According to transition-state theory on optB88-vdW//r2SCAN+rVV10, tetraisopropoxohafnium adsorbed on methylated amorphous SiO$_{2}$ with 2.8 Si-CH$_{3}$/nm² and 1.4 OH/nm² (model of SiOCH) (1.45 nm² cell, gas at 10 Pa) (remark: not checked against measurements; one patch of a glass that a learned potential made; the slab may have a lower form) has a log10(θ) at adsorption-desorption equilibrium for the intact molecule, 250 °C, reactions ignored of -3.1.
At the HSE06 ΔSCF on r2SCAN geometries level, a Ga atom (neighbours O at 1.82, 1.87, 1.88 and 1.89 Å; nearest metal Zn at 3.10 Å; 2.37 Å from the defect) at interstitial H (charge +1; as a hydroxyl; nearest metals Ga at 2.4 Å, Zn at 2.5 Å, Ga at 2.7 Å, Ga at 3.4 Å and Zn at 3.5 Å) in a-InGaZnO$_{4}$ at a low density of 5.24 g/cm³ (remark: not checked against measurements; a learned potential made the glass; without the cell's charged background, about 0.2 eV higher per unit of positive charge) shows a Ga 2p chemical shift in binding energy, referenced to the average of all Ga sites in the defect-free film of 0.26 eV.
At the r2SCAN ΔSCF on r2SCAN+rVV10 geometries level, a C atom (bonded to H and 2 C, and to 2 W of the surface) of intact adsorbed hexafluoroacetylacetone (enol) on pristine W(110) (coverage 0.88 per nm²) (remark: not checked against measurements) shows a core-level C 1s binding-energy shift (relative to C bonded to H and 2 C in gaseous Hhfac, after adding the adsorbate-free surface's work function) of -2.38 eV, an initial-state part of the C 1s shift (relative to C bonded to H and 2 C in gaseous Hhfac, after adding the adsorbate-free surface's work function) of 0.72 eV and a final-state (screening) part of the C 1s shift (relative to C bonded to H and 2 C in gaseous Hhfac, after adding the adsorbate-free surface's work function) of -3.10 eV.
According to GGA-PBEsol, a lone F ad-atom on Ir(111) (remark: not checked against measurements) has an atomic adsorption energy with respect to the isolated atom (negative means binding) of -3.725 eV.
According to rev-vdW-DF2, Ru(C2H5)Cp(CO)2 adsorbed on Ru(10-11) (remark: this method missed its lab check on binding energies; some starts fell apart, so it may be short-lived) has a free energy of adsorption with harmonic vibrational contributions at 200 °C and 10 Pa of -1.86 eV, a free energy of adsorption with harmonic vibrational contributions at 300 °C and 10 Pa of -1.53 eV and a free energy of adsorption with harmonic vibrational contributions at 400 °C and 10 Pa of -1.21 eV.
According to HSE06 (partly with r2SCAN force constants) + T-matrix and Boltzmann transport, a C-for-In substitution in indium(III) phosphide (charge +1, no free-carrier scattering, 1e20 defects/cm³) (remark: the same calculation in r2SCAN missed its lab check on dopants that give free carriers; the defect's scattering is probably a little low) has a phonon thermal conductivity at 300 K with mean free paths limited to 20 nm by boundary scattering of 3.55 W/m·K, a phonon thermal conductivity at 300 K with mean free paths limited to 100 nm by boundary scattering of 7.48 W/m·K and a phonon thermal conductivity at 300 K with mean free paths limited to 1000 nm by boundary scattering of 15.4 W/m·K.
According to ωB97X-D3(BJ), gaseous LuH2 (name: lutetium dihydride) has an energy of zero-point vibrations of 0.218 eV.
According to r2SCAN-D4//ωB97X-D3(BJ), the gas-phase dissociative ionization e⁻ + Ta(O)Me → TaMe⁺ + O + 2 e⁻ (remark: not checked against measurements) has a thermochemical threshold E$_{th}$(0 K) of 14.97 eV.
According to r²SCAN, an O atom (bonded to 1 In, 2 Ga and 1 Zn; 3.05 Å from the defect) at an O vacancy holding one H (charge -1; as H on metal; the missing O was bonded to 1 In and 2 Ga; nearest metals Ga at 1.5 Å, Ga at 1.7 Å, In at 2.7 Å, Zn at 3.1 Å and In at 3.5 Å) in a-InGaZnO (In:Ga:Zn = 1:3:2) (remark: not checked against measurements; a learned potential made the glass; metals trap two of the electrons, and in HSE06 such forms are almost never as stable as charge +1; without the cell's charged background, about 0.2 eV higher per unit of positive charge; with the core hole its sign may differ) has an O 1s XPS binding energy shift (initial-state approximation) referenced to the mean of all O sites in the defect-free film of 0.26 eV and an initial-state O 1s core-level shift (CLS) from the same atom's binding energy in the pristine structure of -0.41 eV.
At the r2SCAN+rVV10 level, a free-standing (100) film of 6 cation layers cut from brookite (Pbca) TiO2 (indexed on a 9.2 × 5.4 × 5.1 Å cell, with 1 HF taken up on each face per 28 Å² cell) (remark: not checked against measurements) shows an in-plane surface stress τ in the direction of the 5.12 Å cell vector (positive in tension) of -3.03 N/m, a surface stress σ$_{s}$ perpendicular to the 5.12 Å cell vector (negative if compressive) of -0.55 N/m and an absolute off-diagonal component of the surface stress tensor, with one axis along the 5.12 Å cell edge of 0.00 N/m.
According to DFT-LDA, a 3-layer stack of MoSi2N4 in AbBcBbA BcCaCcB CaAbAaC stacking (sites lettered from the bottom, anions in capitals) (remark: not checked against measurements) has a vertical distance between the adjacent surface atomic planes of layers 1 and 2, counted from the bottom of 2.997 angstrom and a vertical distance between the adjacent surface atomic planes of layers 2 and 3, counted from the bottom of 2.997 angstrom.
At the HSE level, a Sb-for-P substitution in B3 aluminium phosphide (neutral) shows a diagonal element of the isotropic on-site force-constant matrix of Sb of 12.4 eV/Å².